DFT-HSE06 gives interstitial Au in diamond-cubic Ge (Fd-3m) (charge +1) (remark: rough, as an atom is too loosely held to be harmonic) a radial force constant kr between Au and each of its 6 nearest Ge neighbours of 4.8 eV/Å².